Computed values

## NaCl-type GaN with 16.7% Mg and 16.7% Zr substitution on the cation sublattice, stress-free, Ga32Mg8Zr8N48 SQS supercell, one configuration
DFT (LDA) results
remark: not checked against measurements
unit-cell edge length a: 4.280 angstrom